Computed values

We ran r2SCAN+rVV10 on the short-circuited TiN(111)/wz-Al₀.₆₇Sc₀.₃₃N(0001)/TiN(111) heterostructure with each electrode terminated by its Ti plane (8 cation planes thick, ordered alloy with zigzag chains of the rarer cation, rock-salt TiN strained to fit the film, abrupt single-domain model, with Al in place of all the outermost cations at its top interface, polarized toward the top interface, planes counted from the interface that the polarization points away from) (remark: not checked against measurements; the electrode is strained by up to 5.6%) and found that its cation–anion polar displacement along the film normal in cation plane 7 is 0.53 Å and its cation–anion polar displacement along the film normal in cation plane 8 is 0.55 Å.

When (0001)-oriented wurtzite Ga₀.₆₇Sc₀.₃₃N between shorted (111)-oriented silver electrodes (8 cation layers thick, ordered alloy with zigzag minority-cation chains, fcc Ag strained to match the film, abrupt interfaces, single domain, layers numbered from the interface the polarization points away from) is calculated with r2SCAN+rVV10 (remark: not checked against measurements), the cation–anion polar displacement along the film normal in cation plane 7 is 0.55 Å and the cation–anion polar displacement along the film normal in cation plane 8 is 0.62 Å.

When a shorted capacitor of wurtzite Ga0.67Sc0.33N (0001) between B-ended ZrB2(0001) electrodes (8 cation planes thick, ordered alloy with zigzag chains of the rarer cation, AlB2-type ZrB2 strained to fit the film, abrupt single-domain model, planes counted from the interface that the polarization points away from) is calculated with r2SCAN+rVV10 (remark: not checked against measurements), the cation–anion polar displacement along the film normal in cation plane 7 is 0.59 Å and the cation–anion polar displacement along the film normal in cation plane 8 is 0.63 Å.

When a PbZr₀.₅Ti₀.₅O₃(001) slab in the tetragonal P4mm phase between two O-terminated RuO₂(101) contacts held at equal potential (11 cation planes thick, ending in (Zr,Ti)O2, ordered alloy, rutile RuO2 strained to fit the film, abrupt single-domain model, planes counted from the interface that the polarization points away from) is calculated with r2SCAN+rVV10 (remark: not checked against measurements; the electrode is strained by up to 5.5%; an electrode reconstructed), the cation–anion polar displacement along the film normal in cation plane 7 is 0.27 Å, the cation–anion polar displacement along the film normal in cation plane 8 is 0.35 Å, the cation–anion polar displacement along the film normal in cation plane 9 is 0.29 Å, the cation–anion polar displacement along the film normal in cation plane 10 is 0.32 Å and the cation–anion polar displacement along the film normal in cation plane 11 is 0.18 Å.